DFT (r2SCAN) predicts that CrIr4Ru in Amm2 has a mean separation ⟨d⟩ between iridium and its 12 closest neighbors of 2.687 angstrom.